## SrMg<sub>2</sub>Au<sub>2</sub> [P4/mmm, tetragonal]
r2SCAN meta-GGA results
hyperbolic bandwidth: 0.00 eV
average imaginary part of the interband relative permittivity (800–2500 nm): 32